We ran HISS on BiRhBr6 (space group C2) and found that its theoretical band gap is 2.90 eV.